{"compound": "A15 Ta₃Ge", "method": "DFT (r2SCAN)", "formation energy [eV atom⁻¹]": -0.19}
{"compound": "triclinic Cs₆FeGe₂O₈", "space_group": "P-1, triclinic", "method": "PBE+U", "formation energy [eV atom⁻¹]": -1.93}
{"compound": "RuB2", "space_group": "Pmmn", "method": "DFT (PBE)", "formation energy [eV atom⁻¹]": -0.29}
{"compound": "orthorhombic Li₃PbC₂", "space_group": "Imm2, orthorhombic", "method": "DFT (PBE)", "formation energy [eV atom⁻¹]": 0.49}